La2AgCd3 [P-6m2, #187], lattice fixed to that of La2AgIn3 / r²SCAN (remark: doubtful) / ħω_p,c 3.670 eV / ρ_0 × λ (∥ c) 13.15 10⁻¹⁶ Ω m²
D022 WNi3 / r²SCAN (remark: doubtful) / ħω_p,c 2.581 eV
RuCoNiAl3 [P4mm], -2% biaxial strain in the (001) plane / r²SCAN (remark: doubtful) / ħω_p,c 3.479 eV
La3Ge [I4/mmm, #139] / r²SCAN (remark: doubtful) / ħω_p,c 4.400 eV
SrZnPd2Ga [I-4m2, #119] / PBEsol (remark: doubtful) / ħω_p,c 4.326 eV / ρ_0 × λ (∥ c) 19.17 10⁻¹⁶ Ω m²
GaBNSb [P3m1, #156], biaxial ε_∥ = +3.6%, (0001) plane / TM (remark: doubtful) / ħω_p,c 1.738 eV / ρ_0 × λ (∥ c) 88.78 10⁻¹⁶ Ω m²
La2Zn3 [P-3m1], on the lattice of Sr2Zn3 / r²SCAN (remark: doubtful) / ħω_p,c 1.741 eV
Ru2Al3 [P-3m1, #164] / PBEsol (remark: doubtful) / ħω_p,c 3.134 eV
Zr5Zn [P4/mmm] / r²SCAN (remark: doubtful) / ħω_p,c 3.081 eV
Ti3In2Al [P4/mmm, #123] / PBEsol (remark: doubtful) / ħω_p,c 2.453 eV
AlB2-type titanium diboride / N12 (remark: doubtful) / ħω_p,c 3.280 eV
WPtRu [P4/nmm, #129], lattice fixed to that of WPtCu / r²SCAN (remark: doubtful) / ħω_p,c 2.679 eV